When Cu$_{2}$NiAsS$_{4}$ (100) in #121 (10.4 Å thick film) is calculated with HISS (remark: doubtful), the computed direct band gap is 0.421 eV.
When SbInSeTe$_{2}$ in #160 is calculated with PBE0@PBE, the computed direct band gap is 0.959 eV.